When Ba on Hf's site next to W on Hf's site in monoclinic HfO2 (space group P21/c) (charge -1, spin 1/2, about C1 symmetry, nucleus: O with 1 W at 2.11 Å and 3 Hf at 2.20 to 2.30 Å, 2.11 Å from the atom with the most spin) is calculated with r2SCAN on HSE06 geometries, the net spin on the atom (in its Voronoi cell) is 0.047 electrons.

We ran PBEsol on HSE06 geometries on the magnesium-carbon pair (MgSi–CSi) in 4H-SiC (4H polytype, charge -1, spin 1/2, on the quasi-cubic site of Si and the quasi-cubic site of Si, about C1 symmetry, nucleus: Si with 4 C at 1.87 to 1.92 Å, 4.29 Å from the atom with the most spin) and found that its net spin on the atom (in its Voronoi cell) is 0.014 electrons.